Calculations on MgBi2O6 [C2/m] with DFT-r2SCAN yield a calculated density of 7.265 g/cm3, a mean nearest-neighbor separation of 2.022 Å, a unit-cell edge length a of 10.50 Å, a lattice parameter b of 4.000 Å, a lattice parameter c of 6.648 Å and a β angle of the conventional unit cell of 118.2 °.

With DFT-r2SCAN, we obtain for V2CuZn [Ama2, no. 40] a calculated density of 7.340 g/cm3, a mean nearest-neighbor separation of 2.387 Å, a unit-cell edge length a of 4.515 Å, a lattice parameter b of 6.975 Å, a lattice parameter c of 6.633 Å and a mean distance between the zinc site and the 12 closest atoms of 2.638 Å.

With DFT-HSE06, we obtain for ordered Sn0.5Ge0.5O2 [I-4, no. 82] a calculated density of 3.607 g/cm3, a mean nearest-neighbor separation of 1.772 Å, a unit-cell edge length a of 5.448 Å and a mean distance between the tin site and the 4 closest atoms of 1.933 Å.

With DFT-PBEsol, we obtain for Mn4CoPtNi4 [P4/m, no. 83] (remark: not the ground state) a calculated density of 10.10 g/cm3, a mean nearest-neighbor separation of 2.446 Å, a unit-cell edge length a of 5.740 Å, a lattice parameter c of 3.535 Å and a mean distance between the cobalt site and the 8 closest atoms of 2.465 Å.